Calculated properties

1. Ru(0001) under 1.5% of biaxial compression: r2SCAN+rVV10 d-band center εd (top-layer Ru, vs. EF) -1.63 eV
2. 1 ML pseudomorphic Ru/Ir(111): r2SCAN+rVV10 (remark: the added element's arrangement is assumed) d-band center εd (top-layer Ru, vs. EF) -1.53 eV